We ran MS0 on the (11-20) surface of RhAl3 in P63/mmc (10.6 Å film) (remark: doubtful: it includes the strain energy of another functional's geometry) and found that its specific surface energy is 1.3 J/m².

We ran PET-MAD-S 1.6 (machine-learned potential) on tetragonal Sc2PdAg(110) surface in P4/mmm (11.7-Å-thick slab) and found that its specific surface energy is 1.3 J/m².